Calculated properties

IrAl₂ (P4/mmm, No. 123) by MACE-MPA-0 (machine-learned potential) (remark: without LO-TO splitting) → highest zone-center phonon 362 cm-1
TaNiSi₂ (Pmn2₁, No. 31) by DFT (r2SCAN) → formation energy -0.3 eV/atom
cubic PTO (Pm-3m, No. 221), started as Pmmm by hybrid DFT (HSE06) → theoretical smallest direct gap 2.736 eV
LaAgOS (P4/nmm) by MACE-MPA-0 (machine-learned potential) → formation energy -2.1 eV/atom